Compound	Case	Method	Result
polar Pca2₁ HfO2 containing Lu on 6.25% of cation sites together with compensating O-site vacancies on 1.56% of O sites	Hf30Lu2O63 SQS supercell, one configuration, matched to the polar phase's (111) plane at 0% biaxial strain, own lowest-energy orientation	r²SCAN+rVV10	mean Lu charge state from Bader partitioning, positive for electron loss 2.21 e; mean Hf charge state from Bader partitioning, positive for electron loss 2.73 e; mean O charge state from Bader partitioning, positive for electron loss -1.37 e
antipolar orthorhombic (Pbca) ZrO2 with Lu on 6.25% of the cation sites and compensating vacancies on 1.56% of the O sites	clamped to the polar phase's (001) plane at -2% biaxial strain, in its own lowest orientation, one quasi-random Zr30Lu2O63 cell	r²SCAN+rVV10	mean Lu charge state from Bader partitioning, positive for electron loss 2.20 e; mean Zr charge state from Bader partitioning, positive for electron loss 2.69 e; mean O charge state from Bader partitioning, positive for electron loss -1.35 e